Relaxed structures from a DFT study of Se on N's site at the threading mixed (a+c) dislocation in GaN (P63mc)

They can include metastable forms and reference structures, such as a clean host or a free molecule. Learned potentials proposed many of the starting structures, and made any amorphous part.

The defect in the dipole's cell (Ga336N335Se, charge -1), relaxed in r2SCAN:
672
Lattice="19.2073 -19.3712 2.4399 18.9034 19.3712 -3.2153 0 0 10.3674" pbc="T T T"
N 21.722 9.211 -1.758
N 16.989 11.991 -1.819
N 23.359 11.988 -1.766
N 20.2 11.978 -1.716
Ga 13.698 10.139 -1.583
N 15.663 14.834 -1.612
N 18.835 14.762 -1.564
N 21.983 14.757 -1.586
Ga 28.044 7.445 -1.498
Ga 26.457 10.157 -1.357
N 20.683 17.54 -1.365
Ga 16.908 10.118 -1.253
N 17.521 17.586 -1.336
Ga 24.917 7.42 -1.194
Ga 23.31 10.154 -1.159
Ga 15.387 12.949 -1.244
Ga 24.955 12.911 -1.16
Ga 26.621 4.711 -1.129
Ga 18.551 7.352 -1.135
Ga 21.761 7.386 -1.078
Ga 20.128 10.13 -1.122
Ga 18.61 12.897 -1.066
Ga 21.801 12.904 -1.049
Ga 20.33 4.616 -0.921
Ga 23.506 4.648 -0.947
Ga 17.286 15.709 -0.872
Ga 20.434 15.676 -0.865
Ga 28.592 2.077 -0.808
Ga 22.285 1.87 -0.658
Ga 25.44 1.92 -0.724
Ga 32.22 1.274 -0.572
Ga 19.128 1.829 -0.642
Ga 19.137 18.463 -0.638
Ga 30.347 -0.54 -0.51
Ga 35.413 1.064 -0.545
Ga 27.313 -0.782 -0.414
N 7.087 4.631 -0.28
N 32.57 4.794 -0.345
Ga 12.852 0.54 -0.129
Ga 34.176 3.804 -0.076
N 10.361 4.568 -0.118
N 8.854 7.371 -0.088
Ga 29.23 -3.43 0.038
Ga 9.895 0.841 0.039
N 10.508 10.159 0.032
Ga 3.598 0.924 0.088
Ga 6.753 0.912 0.059
N 12.12 7.306 0.202
Ga 16.775 -3.796 0.305
Ga 5.454 3.693 0.276
Ga 8.663 3.661 0.334
N 29.557 4.795 0.28
N 13.73 4.399 0.403
Ga 7.204 6.458 0.442
N 27.982 7.468 0.442
N 13.74 10.132 0.397
Ga 11.934 3.573 0.556
Ga 10.427 6.405 0.626
N 15.337 7.272 0.588
N 26.411 10.181 0.587
Ga 31.287 -6.47 0.716
N 12.203 -4.776 0.731
Ga 31.194 4.076 0.739
N 16.927 10.123 0.716
N 15.401 12.968 0.727
Ga 15.39 -6.587 0.832
N 26.594 4.688 0.813
N 18.568 7.333 0.829
N 24.894 7.416 0.751
Ga 12.079 9.19 0.836
N 20.125 10.136 0.835
N 23.286 10.165 0.79
N 24.908 12.945 0.789
N 10.646 -7.442 0.895
N 17.124 4.504 0.919
Ga 29.608 6.6 0.898
N 21.761 7.376 0.876
N 18.595 12.92 0.894
N 21.769 12.929 0.904
N 20.355 4.585 1.039
N 23.515 4.627 1.004
Ga 13.678 6.286 1.01
Ga 13.841 -9.272 1.081
N 28.639 2.005 1.145
Ga 28.021 9.269 1.073
Ga 13.751 11.985 1.062
N 17.195 15.742 1.081
N 20.372 15.713 1.087
Ga 13.841 -4.06 1.187
N 33.594 -1.562 1.171
N 25.469 1.886 1.233
Ga 15.29 9.159 1.193
N 7.562 -7.393 1.253
Ga 12.276 -6.587 1.342
N 9.24 -4.672 1.281
N 16 1.643 1.339
N 19.152 1.786 1.317
N 22.311 1.84 1.298
Ga 26.504 6.529 1.319
N 19.082 18.505 1.317
Ga 33.396 -3.437 1.443
N 30.313 -0.545 1.419
N 35.402 1.079 1.413
N 32.243 1.347 1.369
Ga 28.198 3.833 1.406
Ga 16.955 6.398 1.403
Ga 18.516 9.202 1.423
Ga 24.884 9.246 1.355
Ga 16.953 11.983 1.408
Ga 10.694 -9.244 1.511
N 6.192 -4.613 1.523
N 27.316 -0.819 1.532
Ga 23.371 6.481 1.521
Ga 21.723 9.225 1.473
Ga 20.175 11.977 1.512
Ga 23.354 11.989 1.469
N 11.21 -1.989 1.568
N 21.047 -0.958 1.626
N 24.196 -0.915 1.573
Ga 15.588 3.518 1.569
Ga 20.189 6.453 1.55
Ga 21.94 14.747 1.644
Ga 15.523 14.81 1.573
N 8.08 -1.853 1.702
N 14.756 -1.364 1.695
N 17.882 -1.051 1.704
Ga 18.801 3.657 1.732
Ga 25.129 3.739 1.668
Ga 18.756 14.75 1.654
Ga 9.172 -6.509 1.795
N 4.932 -1.833 1.796
N 12.831 0.568 1.8
Ga 21.988 3.702 1.754
Ga 10.84 -3.825 1.859
N 22.961 -3.707 1.883
N 26.108 -3.67 1.858
N 29.242 -3.498 1.945
Ga 35.234 -0.796 1.871
Ga 27.127 1.048 1.949
N 34.146 3.879 1.857
Ga 17.472 17.55 1.903
Ga 20.638 17.521 1.862
N 19.833 -3.745 1.989
Ga 32.129 -0.582 1.952
N 3.619 0.945 2.043
N 6.775 0.938 2.013
N 9.908 0.88 1.99
Ga 23.947 0.956 2.006
Ga 30.347 1.437 2.019
N 23.084 -14.724 2.136
N 24.781 -6.469 2.102
Ga 17.655 0.837 2.087
Ga 20.787 0.916 2.051
N 19.926 -14.7 2.218
N 24.824 -11.978 2.237
N 23.254 -9.232 2.23
N 21.596 -6.489 2.153
N 28.022 -6.43 2.207
N 16.75 -3.879 2.24
Ga 7.79 -3.71 2.156
Ga 14.651 0.58 2.241
Ga 33.859 2.024 2.179
N 5.474 3.713 2.233
N 21.632 -11.977 2.27
N 20.082 -9.247 2.348
N 26.468 -9.219 2.269
Ga 4.673 -3.691 2.294
Ga 22.678 -1.836 2.331
Ga 25.835 -1.789 2.287
Ga 28.986 -1.649 2.255
N 8.692 3.693 2.296
N 16.795 -14.642 2.42
N 18.475 -11.963 2.445
N 18.456 -6.537 2.357
Ga 19.529 -1.879 2.411
Ga 12.881 -1.4 2.405
Ga 9.72 -1.003 2.396
N 7.214 6.463 2.4
Ga 16.379 -2.033 2.521
Ga 3.386 -0.92 2.535
Ga 6.546 -0.93 2.476
N 11.967 3.595 2.513
Ga 19.649 -18.432 2.583
N 16.929 -9.254 2.621
Ga 21.443 -4.624 2.648
Ga 24.583 -4.591 2.585
Ga 27.786 -4.51 2.61
N 31.07 3.772 2.554
N 10.46 6.417 2.592
N 31.366 -6.416 2.672
Ga 11.569 1.701 2.716
Ga 5.23 1.848 2.735
Ga 8.397 1.816 2.735
Ga 21.492 -15.676 2.752
N 15.333 -11.931 2.771
Ga 23.211 -7.378 2.799
Ga 26.411 -7.341 2.822
N 15.33 -6.558 2.77
Ga 18.363 -4.684 2.839
Ga 2.07 1.852 2.775
N 29.544 6.539 2.835
N 12.11 9.177 2.811
Ga 18.365 -15.64 2.881
Ga 23.222 -12.909 2.853
Ga 21.687 -10.153 2.926
Ga 24.859 -10.134 2.88
Ga 20.07 -7.411 2.931
Ga 7.099 4.6 2.943
Ga 32.675 4.69 2.902
Ga 20.068 -12.906 2.956
Ga 28.066 -10.138 2.991
N 13.782 -9.239 3.021
N 13.719 -3.773 3.004
N 13.739 6.292 2.989
N 27.972 9.239 3.013
N 13.728 12.036 3.016
Ga 18.545 -10.16 3.121
Ga 29.632 -7.321 3.056
Ga 10.364 4.526 3.097
Ga 8.828 7.342 3.132
Ga 16.939 -12.875 3.201
N 12.201 -11.893 3.216
Ga 16.957 -7.44 3.231
N 15.316 9.167 3.166
N 12.212 -6.527 3.281
Ga 15.306 -4.721 3.325
N 28.099 3.74 3.345
N 26.448 6.485 3.262
N 24.857 9.229 3.301
Ga 10.429 10.1 3.265
Ga 31.522 -4.614 3.429
N 33.163 -3.562 3.377
N 16.981 6.381 3.369
Ga 12.079 7.289 3.413
N 18.529 9.202 3.384
N 21.718 9.215 3.425
N 16.963 12.013 3.375
N 23.354 11.991 3.418
Ga 15.409 -10.141 3.459
N 10.636 -9.208 3.452
N 15.538 3.522 3.512
Ga 29.701 4.741 3.526
N 20.179 6.431 3.507
N 23.338 6.449 3.471
N 20.19 11.986 3.468
N 15.551 14.905 3.533
Ga 13.83 -12.798 3.619
N 25.064 3.685 3.615
Ga 13.761 4.419 3.638
Ga 13.681 10.156 3.628
N 18.793 14.777 3.606
N 21.967 14.761 3.595
Ga 13.835 -7.446 3.676
N 9.11 -6.464 3.738
N 18.762 3.625 3.691
N 21.939 3.661 3.708
Ga 28.043 7.444 3.686
N 10.739 -3.738 3.794
N 35.147 -0.806 3.812
Ga 15.299 7.293 3.802
Ga 26.456 10.158 3.827
N 20.673 17.544 3.816
Ga 12.264 -10.109 3.883
N 32.099 -0.601 3.884
N 27.065 0.986 3.909
Ga 16.897 10.134 3.932
Ga 15.357 13.013 3.946
N 17.507 17.597 3.856
Ga 12.351 -4.729 3.978
N 17.607 0.794 4.036
N 20.732 0.867 4.004
N 23.883 0.905 3.962
N 30.284 1.321 3.959
Ga 18.547 7.357 4.049
Ga 24.916 7.42 3.989
Ga 23.308 10.155 4.024
Ga 24.953 12.912 4.024
Ga 10.711 -7.42 4.14
N 7.718 -3.658 4.101
N 33.847 2.085 4.125
Ga 17.08 4.56 4.132
Ga 26.62 4.71 4.054
Ga 21.759 7.388 4.105
Ga 20.123 10.135 4.061
Ga 18.598 12.911 4.119
Ga 21.795 12.907 4.135
N 4.611 -3.649 4.243
N 25.774 -1.841 4.246
N 28.923 -1.734 4.215
N 14.613 0.552 4.174
Ga 23.506 4.648 4.237
N 22.619 -1.887 4.286
N 12.824 -1.323 4.34
Ga 20.329 4.618 4.263
Ga 17.229 15.72 4.32
Ga 20.414 15.679 4.312
N 19.473 -1.935 4.365
Ga 33.495 -1.727 4.388
N 6.486 -0.882 4.431
N 9.659 -0.949 4.355
Ga 28.591 2.073 4.376
N 19.662 -18.408 4.541
Ga 7.585 -7.391 4.495
Ga 9.266 -4.695 4.527
N 24.517 -4.638 4.54
N 16.374 -2.113 4.471
N 3.33 -0.876 4.488
Ga 19.126 1.83 4.542
Ga 22.283 1.871 4.525
Ga 25.44 1.916 4.46
N 21.376 -4.671 4.597
N 27.658 -4.607 4.563
Ga 35.357 0.986 4.632
Ga 32.205 1.242 4.609
Ga 15.978 1.723 4.561
Ga 19.131 18.466 4.554
N 21.504 -15.657 4.705
Ga 30.314 -0.553 4.69
N 11.505 1.788 4.673
N 2.021 1.893 4.728
N 5.186 1.89 4.689
N 8.358 1.865 4.691
N 18.359 -15.619 4.829
N 23.223 -12.898 4.806
N 24.849 -10.143 4.837
N 23.172 -7.403 4.753
N 26.378 -7.381 4.783
N 18.277 -4.745 4.782
Ga 6.176 -4.626 4.76
Ga 11.155 -2.074 4.803
Ga 24.175 -0.883 4.802
Ga 27.302 -0.8 4.769
N 32.573 4.782 4.837
N 20.053 -12.896 4.905
N 21.662 -10.157 4.875
N 20.015 -7.436 4.877
Ga 8.044 -1.884 4.929
Ga 14.727 -1.281 4.934
Ga 17.862 -0.988 4.927
Ga 21.025 -0.919 4.854
N 7.084 4.63 4.904
N 28.057 -10.177 4.954
N 29.575 -7.454 4.996
Ga 4.894 -1.852 5.025
N 16.907 -12.856 5.142
N 18.504 -10.163 5.065
N 30.73 -4.716 5.087
Ga 22.932 -3.676 5.115
Ga 26.067 -3.639 5.096
Ga 29.165 -3.549 5.082
Ga 12.851 0.541 5.055
Ga 34.172 3.779 5.104
N 10.361 4.571 5.067
N 8.85 7.371 5.098
N 16.883 -7.473 5.173
Ga 19.819 -3.706 5.224
Ga 9.892 0.842 5.223
Ga 6.748 0.912 5.243
N 10.49 10.166 5.235
Ga 18.132 -17.478 5.308
Ga 24.753 -6.443 5.326
N 15.184 -4.814 5.261
Ga 3.588 0.922 5.272
Ga 23.112 -14.754 5.367
N 15.351 -10.16 5.399
Ga 21.592 -6.464 5.385
Ga 27.955 -6.407 5.418
N 12.121 7.318 5.386
Ga 19.967 -14.745 5.456
Ga 21.657 -11.991 5.505
Ga 24.828 -11.989 5.464
Ga 23.255 -9.223 5.461
Ga 26.444 -9.216 5.49
Ga 16.77 -3.796 5.489
Ga 5.45 3.692 5.46
Ga 8.662 3.663 5.517
N 29.562 4.79 5.463
N 13.762 -12.837 5.558
Ga 20.106 -9.24 5.586
N 13.758 -7.483 5.616
Ga 18.476 -6.51 5.598
N 13.729 4.406 5.588
Ga 7.202 6.458 5.627
N 27.984 7.465 5.625
N 13.719 10.208 5.595
Ga 16.863 -14.701 5.661
Ga 18.524 -11.985 5.685
Ga 31.146 -6.559 5.743
Ga 11.934 3.576 5.74
N 12.2 -10.139 5.822
Ga 10.429 6.412 5.809
N 15.329 7.293 5.773
N 26.413 10.178 5.77
Ga 16.976 -9.267 5.864
N 12.2 -4.776 5.915
Ga 31.198 4.064 5.924
N 24.895 7.414 5.935
N 16.926 10.133 5.896
N 15.404 13.023 5.915
Ga 15.4 -11.971 6.013
Ga 15.388 -6.587 6.016
N 26.595 4.687 5.996
N 18.566 7.336 6.012
Ga 12.08 9.215 6.016
N 20.128 10.128 6.017
N 23.289 10.161 5.974
N 24.913 12.942 5.972
N 10.644 -7.442 6.079
N 17.121 4.511 6.102
Ga 29.61 6.596 6.08
N 21.762 7.373 6.059
N 18.611 12.913 6.079
N 21.778 12.924 6.089
N 20.354 4.586 6.223
N 23.516 4.625 6.188
Ga 13.676 6.295 6.194
Ga 13.659 12.153 6.207
Ga 13.84 -9.272 6.265
N 33.567 -1.562 6.311
N 28.642 2.004 6.328
Ga 28.023 9.266 6.256
N 17.382 15.746 6.267
N 20.442 15.716 6.264
N 7.56 -7.392 6.437
Ga 13.839 -4.06 6.371
N 25.471 1.884 6.417
Ga 15.273 9.196 6.369
Ga 12.271 -11.935 6.46
Ga 12.275 -6.587 6.526
N 9.237 -4.671 6.465
N 32.235 1.365 6.544
N 15.999 1.645 6.523
N 19.152 1.787 6.5
N 22.311 1.84 6.482
Ga 26.505 6.528 6.502
Ga 24.887 9.243 6.538
N 19.126 18.519 6.504
N 30.318 -0.538 6.617
N 35.391 1.08 6.579
Ga 28.199 3.833 6.589
Ga 16.95 6.408 6.585
Ga 18.513 9.205 6.605
Ga 16.943 11.994 6.578
Ga 10.693 -9.244 6.695
N 6.186 -4.612 6.706
N 27.319 -0.827 6.716
Ga 20.188 6.454 6.733
Ga 23.372 6.479 6.705
Ga 21.725 9.221 6.656
Ga 20.183 11.966 6.693
Ga 23.361 11.984 6.652
N 11.208 -1.988 6.752
N 21.048 -0.958 6.81
N 24.198 -0.916 6.756
Ga 15.588 3.521 6.753
Ga 18.858 14.738 6.84
Ga 21.981 14.741 6.827
Ga 15.702 14.856 6.789
N 8.077 -1.852 6.885
N 14.756 -1.364 6.879
N 17.881 -1.05 6.888
Ga 18.799 3.659 6.915
Ga 21.988 3.702 6.938
Ga 25.131 3.738 6.851
Ga 9.171 -6.508 6.978
Ga 10.838 -3.825 7.043
N 29.237 -3.499 7.038
Ga 33.31 -3.393 6.968
N 4.927 -1.831 6.978
N 12.831 0.569 6.984
N 34.147 3.881 7.037
Ga 20.665 17.521 7.044
Ga 31.082 -4.25 7.08
N 22.965 -3.706 7.069
N 26.126 -3.666 7.056
Ga 35.203 -0.804 7.058
Ga 32.139 -0.578 7.141
Ga 27.131 1.047 7.13
Ga 17.509 17.562 7.059
N 19.834 -3.745 7.173
N 3.616 0.947 7.226
N 6.774 0.939 7.196
N 9.907 0.881 7.173
Ga 20.787 0.916 7.235
Ga 23.947 0.955 7.19
Ga 30.354 1.451 7.211
N 18.072 -17.445 7.257
N 23.078 -14.727 7.32
N 21.594 -6.489 7.337
N 24.775 -6.468 7.285
Ga 7.786 -3.71 7.339
Ga 17.655 0.837 7.271
N 19.912 -14.715 7.403
N 24.821 -11.98 7.422
N 23.251 -9.233 7.415
N 28.004 -6.415 7.386
N 16.75 -3.88 7.424
Ga 28.988 -1.637 7.423
Ga 14.651 0.581 7.425
Ga 33.861 2.025 7.364
N 5.476 3.717 7.417
N 21.627 -11.982 7.454
N 20.08 -9.249 7.533
N 26.464 -9.217 7.453
N 18.455 -6.538 7.541
Ga 4.665 -3.69 7.475
Ga 22.679 -1.836 7.516
Ga 25.835 -1.785 7.478
N 8.692 3.696 7.479
N 16.787 -14.656 7.602
N 18.472 -11.969 7.629
Ga 19.529 -1.879 7.596
Ga 12.88 -1.398 7.589
Ga 9.718 -1.002 7.58
N 7.223 6.476 7.586
N 31.241 -6.339 7.677
Ga 16.379 -2.033 7.705
Ga 3.381 -0.919 7.719
Ga 6.544 -0.929 7.66
N 11.967 3.596 7.698
N 31.07 3.777 7.741
Ga 19.631 -18.443 7.77
N 16.929 -9.257 7.805
Ga 21.446 -4.625 7.832
Ga 24.591 -4.591 7.769
Ga 27.799 -4.513 7.808
N 10.463 6.423 7.775
Ga 21.485 -15.681 7.936
Ga 11.568 1.702 7.899
Ga 8.396 1.818 7.919
Ga 5.229 1.851 7.918
Ga 23.22 -12.911 8.037
N 15.334 -11.936 7.955
Ga 23.21 -7.378 7.983
Ga 26.409 -7.339 8.003
N 15.33 -6.559 7.954
Ga 18.364 -4.685 8.023
Ga 2.069 1.855 7.959
N 29.545 6.541 8.018
N 12.122 9.18 7.99
Ga 18.348 -15.667 8.062
Ga 20.062 -12.916 8.14
Ga 21.685 -10.156 8.109
Ga 24.858 -10.134 8.064
Ga 20.069 -7.413 8.115
Ga 7.102 4.607 8.127
Ga 32.677 4.691 8.086
Ga 28.061 -10.134 8.182
N 13.783 -9.242 8.204
Ga 29.657 -7.278 8.225
N 13.722 -3.775 8.188
N 13.74 6.292 8.173
N 27.973 9.24 8.197
N 13.765 12.02 8.209
Ga 18.544 -10.164 8.305
Ga 10.363 4.53 8.279
Ga 8.84 7.362 8.315
N 15.332 9.156 8.342
Ga 16.937 -12.886 8.385
N 12.204 -11.898 8.4
Ga 16.957 -7.442 8.415
N 26.449 6.485 8.446
Ga 10.468 10.152 8.433
N 12.214 -6.529 8.464
Ga 15.308 -4.722 8.508
N 28.099 3.743 8.528
N 24.859 9.228 8.485
Ga 15.409 -10.146 8.642
N 10.638 -9.211 8.635
N 16.986 6.377 8.551
Ga 12.08 7.292 8.594
N 18.538 9.194 8.567
N 33.807 -3.181 8.722
N 15.538 3.522 8.695
Ga 29.7 4.745 8.71
N 20.182 6.428 8.69
N 23.339 6.448 8.655
Ga 13.831 -12.807 8.802
N 25.064 3.687 8.798
Ga 13.76 4.418 8.82
Ga 13.837 -7.449 8.86
N 9.113 -6.466 8.921
N 18.763 3.624 8.874
N 21.94 3.659 8.892
N 10.744 -3.739 8.977
N 35.272 -0.658 9.001
Ga 15.303 7.287 8.981
Ga 12.266 -10.113 9.066
N 32.153 -0.55 9.077
N 23.886 0.904 9.146
N 27.065 0.994 9.089
N 30.292 1.341 9.148
Ga 12.354 -4.731 9.161
N 17.608 0.793 9.22
N 20.734 0.866 9.188
Ga 10.713 -7.423 9.323
N 7.729 -3.659 9.283
N 33.864 2.119 9.316
Ga 17.081 4.558 9.315
N 4.638 -3.649 9.424
N 25.79 -1.836 9.433
N 28.934 -1.704 9.381
N 14.614 0.551 9.357
N 19.477 -1.936 9.549
N 22.627 -1.888 9.47
N 12.826 -1.324 9.523
N 9.664 -0.949 9.538
Ga 33.652 -1.574 9.582
N 6.496 -0.881 9.614
N 19.659 -18.405 9.724
Ga 7.589 -7.394 9.678
Ga 9.273 -4.697 9.71
N 24.556 -4.633 9.723
N 16.376 -2.114 9.654
N 3.351 -0.873 9.671
Ga 15.979 1.722 9.745
N 21.391 -4.669 9.781
N 27.788 -4.563 9.769
N 21.504 -15.655 9.888
N 23.187 -7.396 9.937
Ga 6.192 -4.629 9.943
N 11.507 1.787 9.856
N 2.037 1.901 9.912
N 5.194 1.892 9.872
N 8.361 1.865 9.874
N 18.357 -15.619 10.007
N 23.227 -12.894 9.99
N 24.861 -10.132 10.021
N 26.416 -7.357 9.969
N 18.283 -4.744 9.966
Ga 11.159 -2.075 9.987
Ga 21.03 -0.921 10.038
Ga 24.183 -0.884 9.988
N 20.055 -12.894 10.087
N 21.667 -10.154 10.059
N 28.082 -10.141 10.145
N 20.021 -7.434 10.061
Ga 8.051 -1.885 10.113
Ga 14.729 -1.282 10.118
Ga 17.865 -0.989 10.11
N 18.507 -10.162 10.248
N 29.697 -7.338 10.218
Se 31.555 -4.248 10.211
Ga 4.908 -1.853 10.208
N 16.909 -12.855 10.325
Ga 22.953 -3.676 10.298
Ga 26.113 -3.633 10.276
N 16.886 -7.473 10.357
N 15.187 -4.814 10.444
Ga 19.827 -3.707 10.407
Ga 18.123 -17.479 10.485
Ga 24.773 -6.438 10.512
Ga 23.113 -14.751 10.55
Ga 19.966 -14.745 10.637
Ga 24.833 -11.982 10.648
N 15.352 -10.159 10.582
Ga 23.261 -9.219 10.645
Ga 21.6 -6.463 10.569
Ga 28.005 -6.388 10.613
N 13.764 -12.837 10.741
Ga 21.659 -11.989 10.687
Ga 26.457 -9.2 10.676
Ga 16.864 -14.701 10.844
Ga 20.109 -9.239 10.769
N 13.76 -7.483 10.799
Ga 18.48 -6.51 10.782
Ga 18.525 -11.984 10.868
N 12.202 -10.138 11.005
Ga 16.978 -9.266 11.047
Ga 15.401 -11.97 11.196
Ga 12.272 -11.935 11.643
N 18.115 -17.395 12.438
